DFT results

DFT (PBEsol) predicts that neutral Va_H in monoclinic Li4PH (C2/c) (simulation box of 24 atoms) has an average nearest-neighbor outward relaxation at the defect site of 0.075 Å and a maximum atomic displacement in the host lattice of 0.079 Å.